DFT results

| Formula | Symmetry | Functional | Shear modulus of elasticity [GPa] | E-modulus [GPa] |
|---|---|---|---|---|
| K3Ba2N | P-3m1 | r²SCAN | 3 | 7 |
| YNaB₈ | Cmmm, orthorhombic | r²SCAN | 114 | 275 |
| AlLiSiS₄ | P4̄2c, tetragonal | r2SCAN+rVV10 | 6 | 16 |
| Mn₃LiGe₂Te₆ | C2/m, monoclinic | r²SCAN | 29 | 72 |
| HfTi5B4N4 | R-3m | r²SCAN | 214 | 509 |
| La3Cu3Bi2Sb2 | I213 | r2SCAN+rVV10 | 50 | 122 |
| Al₅ZnMg₅CsTe₁₄ | P1, triclinic | r²SCAN | 14 | 36 |
| K2V4O10(SeO3) | P1 | r²SCAN | 13 | 32 |
| Ag2InGaO4 | P-3m1 | r²SCAN | 35 | 98 |
| Zr₂Hf₅N₂ | C2/m, monoclinic | r²SCAN | 60 | 159 |
| HfW₂O₈ (hafnium tungstate) | Cmmm, orthorhombic | r2SCAN+rVV10 | 72 | 191 |
| Pt₂B | Pnnm, orthorhombic | r²SCAN | 63 | 175 |